Simulation summary

[DFT (r2SCAN)] β-Si3N4 [P63/m], Hg on Si's site, net spin 2 μB at charge 0 and 1 μB at charge -1 (remark: the carrier changes its orbital on the way; a real capture probably passes through an excited state; from an extrapolated curve; such barriers missed their lab check, and real ones can be far lower): classical hole capture barrier at charge -1 from the configuration coordinate diagram = 0.00 eV, Marcus barrier height for hole trapping at the defect with charge -1 = 0.00 eV
[HISS] alpha-quartz silica [P3_221, No. 154], interstitial Si (Si_i), N↑ − N↓ equivalent to 0 μB at q = +2 and 1 μB at q = +1, higher-lying local minimum at q = +1 (remark: one vibration describes it poorly; from an extrapolated curve; such barriers missed their lab check, and real ones can be far lower): classical activation energy for electron capture at charge +2, from the CC diagram = 0.56 eV